First-principles data

| Compound | System | Method | Remark | Infrared intensity (per cell, field normal to the surface) [km/mol] |
|---|---|---|---|---|
| uncovered (111) face of rhodium | band of the Mo-O stretch of O bonded to Mo and Rh (one mode per cell) at the reacting site after the step MoO2Cl* → MoO2* + Cl* (earlier: MoO2Cl2 dissociates at its bond to Cl), cell area 1.0 nm² | rev-vdW-DF2 | not checked against measurements; the product may have lower forms | 0.0 |